Calculated properties

O vacancy near the interface of SiO2 with the polar basal-plane faces of 4H-SiC, model 3, 5.3 Å into a-SiO2 from interface 1, SiO2/4H-SiC(0001) (Si face), 2 Si neighbors
functional: DFT-HSE06
remark: one site in one model; a metastable level; not converged with the cell's size; this method missed its lab check
+2/+1 trap level above the valence band edge of 4H-SiC: 2.11 eV
+2/+1 defect level measured down from the conduction-band bottom of 4H-SiC: 1.02 eV
trap energy ET − EV for the +2/+1 transition, with respect to the a-SiO2 valence band: 4.78 eV
EC − Et (+2/+1, a-SiO2): 2.69 eV